DFT results

Crystal	Symmetry	System	Method	Result
monoclinic titanium tritelluride	P2<sub>1</sub>/m	-	HSE06 with spin-orbit coupling	calculated electronic band gap 0.00 eV
Y3FeAl3Si2	P-62m	-	r²SCAN	compression modulus 94 GPa
monoclinic Cd<sub>2</sub>Ge<sub>2</sub>Sb<sub>3</sub>P	C2	(100) facet	r²SCAN+rVV10	surface energy σ 0.64 J/m^2
Li2CdSiS4	Pmn21	-	r²SCAN	mean atomic volume 20.7 Å^3/atom